Calculated properties

| crystal | symmetry | method | theoretical band gap [eV] |
|---|---|---|---|
| rhombohedral Mg7S5Se2 | R-3m, #166 | HSEsol | 2.84 |